We ran RPBE + harmonic transition-state theory on rescaled r2SCAN geometries and vibrations on Cl diffusing interstitially in ZrB2 (space group P6/mmm, No. 191) (fastest direction: [001]) (remark: not checked against measurements; most of the impurity would be trapped at vacancies, so a measured diffusivity would be lower) and found that its log10 of the diffusion coefficient in m²/s at 100 °C is -20.3, its log10 of the diffusion coefficient in m²/s at 400 °C is -14.0, its log10 of the diffusion coefficient in m²/s at 800 °C is -11.2, its diffusion activation energy Q (from the slope of the Arrhenius plot at 400 °C) is 1.03 eV and its log10 of the diffusion pre-exponential factor D0 (m²/s) at 400 °C is -6.3. We ran PBEsol + harmonic transition-state theory on rescaled r2SCAN geometries and vibrations on an extra Ar atom in amorphous WN (mean over cells, no tunneling) (remark: not checked against measurements; a most stable site has a host atom moved to another place, and a lower one may have been missed; leaves out a cell with no converged saddle; for H in metallic glasses such barriers are mostly above the measured ones; a learned potential made the glass; may be off by several orders of magnitude) and found that its log10 of the diffusion coefficient in m²/s at 25 °C is -86.0, its log10 of the diffusion coefficient in m²/s at 100 °C is -70.1 and its log10 of the diffusion coefficient in m²/s at 400 °C is -42.0. We ran RPBE + harmonic transition-state theory on rescaled r2SCAN geometries and vibrations on an additional H atom in a-Ti47N33O20 (mean of per-cell values, not corrected for tunneling) (remark: not checked against measurements; for H in metallic glasses such barriers are mostly above the measured ones; a learned potential made the glass; may be off by several orders of magnitude) and found that its log10 of the diffusion coefficient in m²/s at 25 °C is -33.1, its log10 of the diffusion coefficient in m²/s at 100 °C is -27.7 and its log10 of the diffusion coefficient in m²/s at 400 °C is -18.1. We ran RPBE + harmonic transition-state theory on rescaled r2SCAN geometries and vibrations on P diffusing interstitially in HfN (space group Fm-3m, No. 225) (at the energy minimum P displaces one N atom and sits on its lattice site) (remark: not checked against measurements; the small cell strains the interstitial, raising its energy; the small cell strains the saddle, raising its energy; most of the impurity would be trapped at vacancies, so a measured diffusivity would be lower) and found that its log10 of the diffusion coefficient in m²/s at 100 °C is -45.4, its log10 of the diffusion coefficient in m²/s at 400 °C is -28.0, its log10 of the diffusion coefficient in m²/s at 800 °C is -20.0, its diffusion activation energy Q (from the slope of the Arrhenius plot at 400 °C) is 2.89 eV and its log10 of the diffusion pre-exponential factor D0 (m²/s) at 400 °C is -6.4. We ran r2SCAN + harmonic transition-state theory on B diffusing interstitially in MoSi2 (space group I4/mmm, No. 139) (least favorable direction for diffusion, contained in the (001) plane) (remark: not checked against measurements; most of the impurity would be trapped at vacancies, so a measured diffusivity would be lower) and found that its log10 of the diffusion coefficient in m²/s at 100 °C is -42.4, its log10 of the diffusion coefficient in m²/s at 400 °C is -26.2, its log10 of the diffusion coefficient in m²/s at 800 °C is -18.6, its diffusion activation energy Q (from the slope of the Arrhenius plot at 400 °C) is 2.70 eV and its log10 of the diffusion pre-exponential factor D0 (m²/s) at 400 °C is -5.9. When an extra N atom in amorphous Ir45Ta55 (mean over cells, no tunneling) is calculated with r2SCAN + harmonic transition-state theory (remark: not checked against measurements; for H in metallic glasses such barriers are mostly above the measured ones; a learned potential made the glass; may be off by several orders of magnitude), the log10 of the diffusion coefficient in m²/s at 25 °C is -56.7, the log10 of the diffusion coefficient in m²/s at 100 °C is -46.6 and the log10 of the diffusion coefficient in m²/s at 400 °C is -28.8. When Cl migration by the interstitial mechanism in Ti2N (space group P42/mnm) (at rest Cl takes a site of N and pushes that atom out, in the fastest direction, along [001]) is calculated with r2SCAN+rVV10 + harmonic transition-state theory on rescaled r2SCAN geometries and vibrations (remark: not checked against measurements; the lowest interstitial has a host atom off its site, which may take a high barrier to reach; in the undisturbed crystal it would dissolve less, bind to vacancies more strongly and perhaps move faster; one saddle of the network is mostly a move of host atoms, with an assumed prefactor; reaching this path from the most stable site may cost more), the log10 of the diffusion coefficient in m²/s at 100 °C is -10.6, the log10 of the diffusion coefficient in m²/s at 400 °C is -9.2, the log10 of the diffusion coefficient in m²/s at 800 °C is -8.5, the diffusion activation energy Q (from the slope of the Arrhenius plot at 400 °C) is 0.24 eV and the log10 of the diffusion pre-exponential factor D0 (m²/s) at 400 °C is -7.4. We ran r2SCAN + harmonic transition-state theory on H diffusing interstitially in TaTiN2 (space group I4_1/amd, No. 141) (slowest axis [001], without tunneling correction) (remark: not checked against measurements; the real crystal is probably full of vacancies, unlike this ideal one; most of the impurity would be trapped at vacancies, so a measured diffusivity would be lower) and found that its log10 of the diffusion coefficient in m²/s at 100 °C is -19.5, its log10 of the diffusion coefficient in m²/s at 400 °C is -13.4, its log10 of the diffusion coefficient in m²/s at 800 °C is -10.6, its diffusion activation energy Q (from the slope of the Arrhenius plot at 400 °C) is 1.02 eV and its log10 of the diffusion pre-exponential factor D0 (m²/s) at 400 °C is -5.8. When C diffusing interstitially in Au (space group Fm-3m, No. 225) is calculated with PBEsol + harmonic transition-state theory on rescaled r2SCAN geometries and vibrations (remark: the same calculation in r2SCAN missed its lab check on diffusivities), the log10 of the diffusion coefficient in m²/s at 100 °C is -14.0, the log10 of the diffusion coefficient in m²/s at 400 °C is -10.5, the log10 of the diffusion coefficient in m²/s at 800 °C is -8.9, the diffusion activation energy Q (from the slope of the Arrhenius plot at 400 °C) is 0.58 eV and the log10 of the diffusion pre-exponential factor D0 (m²/s) at 400 °C is -6.2. When Cl diffusing interstitially in Ti (space group P6_3/mmc, No. 194) (easiest diffusion direction, lying in (001)) is calculated with RPBE + harmonic transition-state theory on rescaled r2SCAN geometries and vibrations (remark: not checked against measurements), the log10 of the diffusion coefficient in m²/s at 100 °C is -21.9, the log10 of the diffusion coefficient in m²/s at 400 °C is -15.0, the log10 of the diffusion coefficient in m²/s at 800 °C is -11.8, the diffusion activation energy Q (from the slope of the Arrhenius plot at 400 °C) is 1.15 eV and the log10 of the diffusion pre-exponential factor D0 (m²/s) at 400 °C is -6.4. We ran PBEsol + harmonic transition-state theory on rescaled r2SCAN geometries and vibrations on an extra O atom in amorphous MoN (mean over cells, no tunneling) (remark: not checked against measurements; a most stable site has a host atom moved to another place, and a lower one may have been missed; an unconverged hop may be higher; mostly host atoms move at a saddle, so the prefactor is poor; leaves out a cell with no converged saddle; for H in metallic glasses such barriers are mostly above the measured ones; a learned potential made the glass; may be off by several orders of magnitude) and found that its log10 of the diffusion coefficient in m²/s at 25 °C is -48.2 and its log10 of the diffusion coefficient in m²/s at 100 °C is -39.8. We ran r2SCAN + harmonic transition-state theory on an additional F atom in a-Ta2N (mean of per-cell values, not corrected for tunneling) (remark: not checked against measurements; a cell of the glass isn't fully settled; the settled glass's own saddles weren't calculated, which makes the barrier unsure; a most stable site has a host atom moved to another place, and a lower one may have been missed; a site's energy may be too low, if the glass itself settled; for H in metallic glasses such barriers are mostly above the measured ones; a learned potential made the glass; may be off by several orders of magnitude) and found that its log10 of the diffusion coefficient in m²/s at 25 °C is -55.2, its log10 of the diffusion coefficient in m²/s at 100 °C is -45.5 and its log10 of the diffusion coefficient in m²/s at 400 °C is -28.3. We ran r2SCAN+rVV10 + harmonic transition-state theory on rescaled r2SCAN geometries and vibrations on I diffusing interstitially in Mo (space group Im-3m, No. 229) (remark: not checked against measurements; the small cell strains the interstitial, raising its energy; the small cell strains the saddle, raising its energy; most of the impurity would be trapped at vacancies, so a measured diffusivity would be lower) and found that its log10 of the diffusion coefficient in m²/s at 100 °C is -15.5, its log10 of the diffusion coefficient in m²/s at 400 °C is -12.1, its log10 of the diffusion coefficient in m²/s at 800 °C is -10.6, its diffusion activation energy Q (from the slope of the Arrhenius plot at 400 °C) is 0.56 eV and its log10 of the diffusion pre-exponential factor D0 (m²/s) at 400 °C is -8.0. When Ar migration by the interstitial mechanism in Ni2Al3 (space group P-3m1) (in the slowest direction, along [001]) is calculated with PBEsol + harmonic transition-state theory on rescaled r2SCAN geometries and vibrations (remark: not checked against measurements; one saddle of the network is mostly a move of host atoms, with an assumed prefactor; most of the impurity would be trapped at vacancies, so a measured diffusivity would be lower; reaching this path from the most stable site may cost more), the log10 of the diffusion coefficient in m²/s at 100 °C is -47.5, the log10 of the diffusion coefficient in m²/s at 400 °C is -28.7, the log10 of the diffusion coefficient in m²/s at 800 °C is -20.1, the diffusion activation energy Q (from the slope of the Arrhenius plot at 400 °C) is 3.11 eV and the log10 of the diffusion pre-exponential factor D0 (m²/s) at 400 °C is -5.4. When Cl diffusing interstitially in MoP (space group P-6m2, No. 187) (via kick-out of P by Cl, along the slowest diffusion direction, in the (001) plane) is calculated with r2SCAN + harmonic transition-state theory (remark: not checked against measurements; the small cell strains the saddle, raising its energy; one saddle of the network is mostly a move of host atoms, with an assumed prefactor; most of the impurity would be trapped at vacancies, so a measured diffusivity would be lower; reaching this path from the most stable site may cost more), the log10 of the diffusion coefficient in m²/s at 100 °C is -42.8, the log10 of the diffusion coefficient in m²/s at 400 °C is -26.3, the log10 of the diffusion coefficient in m²/s at 800 °C is -18.6, the diffusion activation energy Q (from the slope of the Arrhenius plot at 400 °C) is 2.74 eV and the log10 of the diffusion pre-exponential factor D0 (m²/s) at 400 °C is -5.7. When P diffusing interstitially in WSi2 (space group I4/mmm, No. 139) (via kick-out of Si by P, along the slowest diffusion direction, in the (001) plane) is calculated with RPBE + harmonic transition-state theory on rescaled r2SCAN geometries and vibrations (remark: not checked against measurements; most of the impurity would be trapped at vacancies, so a measured diffusivity would be lower; reaching this path from the most stable site may cost more), the log10 of the diffusion coefficient in m²/s at 100 °C is -22.3, the log10 of the diffusion coefficient in m²/s at 400 °C is -15.3, the log10 of the diffusion coefficient in m²/s at 800 °C is -12.1, the diffusion activation energy Q (from the slope of the Arrhenius plot at 400 °C) is 1.15 eV and the log10 of the diffusion pre-exponential factor D0 (m²/s) at 400 °C is -6.7.